Simulation summary

| compound | symmetry | system | functional | remark | result |
|---|---|---|---|---|---|
| Rb<sub>2</sub>VF<sub>2</sub>Br<sub>4</sub> | No. 139 | (100) surface, 11.2 Å slab | HSE03 | - | theoretical VBM–CBM gap 1.8 eV |
| GaAl4Sb5 | I-4 | - | PBEsol | - | lattice parameter a 9.738 angstrom; c 6.159 angstrom |
| MnCo2CuN | P2/m | - | PBEsol+DMFT | - | largest screened d-shell local moment in the paramagnetic phase 2.859 Bohr magnetons; largest instantaneous d-shell magnetic moment 3.189 Bohr magnetons |
| nickel phosphorus triselenide | No. 12 | sheet, 1L | GAM | not the ground state | electron work function 4.9 eV |
| MgZr<sub>2</sub>Rh | No. 99 | neutral Rh-site vacancy (V<sub>Rh</sub>), 32-site supercell, all Δμ = 0 relative to the elemental phases | PET-OMAD-S (machine-learned potential) | - | formation energy E<sub>f</sub> 1.9 eV |
| RbHgBr3 | C2/m | (001) surface, 5.1 Å film | r2SCAN | - | surface energy 0.1 J/m2 |
| Zn<sub>2</sub>HfO<sub>4</sub> | No. 55 | (010) surface, 9.6 Å slab | PBEsol | - | electron affinity χ 3.3 eV |
| Pb4SeTeS2 | Cmmm, No. 65 | - | PBEsol | - | G<sub>H</sub> 29.70 GPa; Young's modulus (Voigt–Reuss–Hill average) 75.24 GPa; Poisson's ratio from the Hill-averaged bulk and shear moduli 0.267; polycrystalline longitudinal sound velocity 3.402 km/s; transverse acoustic velocity v<sub>T</sub> in polycrystalline form 1.919 km/s; Debye characteristic temperature from elastic data 208.5 K |
| KTlCu<sub>2</sub>Cl<sub>4</sub> | No. 23 | (100) surface, 11.0 Å slab | r2SCAN | - | ionization energy 6.0 eV |
| RhNi3 | Pm-3m | (111) surface, 4.1 Å film | HSEsol | - | mean density of states in a window of roughly ±0.2 eV centred on E<sub>F</sub> 0.381 states/eV per atom; near-E<sub>F</sub> spin polarization -23.02 %; maximum spin magnetic moment on a single atom 1.122 Bohr magnetons |
| CaCdPH | No. 186 | neutral Cd-site vacancy (V<sub>Cd</sub>), 32-site supercell, all Δμ = 0 relative to the elemental phases | PBEsol+D3 | doubtful: it includes the strain energy of another functional's geometry | formation energy E<sub>f</sub> 3.3 eV |
| Ti<sub>2</sub>Sn<sub>2</sub>SSe<sub>7</sub> | No. 156 | neutral Se-site vacancy (V<sub>Se</sub>) (site 3 of 7), 36-site supercell, all Δμ = 0 relative to the elemental phases | PET-MAD-S 1.6+D3(BJ) (machine-learned potential) | - | formation energy E<sub>f</sub> 1.5 eV |